Q: What does PBEsol+DMFT give for SrVFeP2 (I-4m2)?
A: The largest persistent d-electron local moment in the paramagnet is 1.438 μB, the largest instantaneous d-shell magnetic moment is 2.158 μB and the ratio of the quasiparticle effective mass to the band mass is 2.869.

Q: What does HSE06 give for C<sub>12</sub>H<sub>28</sub>NiP<sub>2</sub>Se<sub>4</sub> (P2<sub>1</sub>/c) (at 4.5 GPa)?
A: The electron effective mass is 2.04 m0.

Q: What does LDA give for CaHgAs (P6<sub>3</sub>/mmc)?
A: The density of states N(E) averaged over approximately E<sub>F</sub> ± 0.2 eV is 0.421 states/eV per atom.

Q: What does r2SCAN give for TiCoCu (I4mm) (at 5 GPa)?
A: The volume per atom is 12.4 Å^3/atom.